Simulation summary

Crystal  Symmetry  Case  Functional  Remark  Result  experimental value
kesterite CZTSe  -  -  r²SCAN  -  lattice parameter a 5.699 Å; unit-cell parameter c 11.38 Å; density ρ 5.634 g/cc; mean nearest-neighbor separation 2.440 Å; shortest Sn–neighbor distance in the first coordination shell 2.584 Å; maximum first-shell Sn–neighbour separation r_max 2.584 Å  a = 5.688, c = 11.338 Å (XRD), density 5.62 g/cm³ (tetragonal, experimental)
PdPtAgAl  I4/mmm  on the lattice of PdPtAgGa  SevenNet-0 (machine-learned potential)  without LO-TO splitting  ω_max(Γ) 351 cm^-1  -
cubic Sr3AsBr3  Pm-3m  -  PET-OMAD-S+D3(BJ) (machine-learned potential)  -  modulus of rigidity (Hill average) 20.19 GPa; Young's modulus (Voigt–Reuss–Hill average) 50.88 GPa; elastic stiffness c11 92.19 GPa; elastic stiffness c12 6.99 GPa; elastic stiffness c44 11.61 GPa; Voigt-Reuss-Hill Poisson ratio ν_VRH 0.260  -
tetragonal intermetallic Mg2TaPt3  P4/mmm  -  MACE-MPA-0 (machine-learned potential)  -  E_f -0.80 eV per atom  -
rhombohedral BaMgS2O8  R-3  -  HSE  -  calculated E_gap 8.16 eV  -
rhombohedral barium scandium bismuth oxide Ba2ScBiO6  R-3  (0001) in-plane biaxial strain of +2%, no out-of-plane cell relaxation  M05-2X  -  calculated minimum direct energy gap 6.528 eV  -
tetragonal magnesium cadmium mercury telluride MgCd2HgTe4  P-42m  -  LAK  -  atomic volume 36.9 Å³ per atom  -
GaAlS3  Cmc21  -  rSCAN  doubtful: it includes the strain energy of another functional's geometry  E_f -1.05 eV per atom  -